First-principles data

With TPSS, we obtain for L12 Fe3Ge (biaxially strained by +3% in the (001) plane) a magnetic moment of 1.7 μ_B/atom. Measurements on unstrained Fe3Ge (cubic L1_2 (ε1), Pm-3m) find a saturation moment per atom of 1.65 μB (0 K).
Calculations on Cs3RbRhO4 [Cm, No. 8] with PBEsol yield a magnetic moment of 0.3 μ_B/atom.
Calculations on Fe5Ni7 [Cmmm] with PBEsol yield a magnetic moment of 1.4 μ_B/atom.
With WC, we obtain for Co4Si [I4/m, No. 87] (120° spin-spiral state) a magnetic moment of 0.0 μ_B/atom.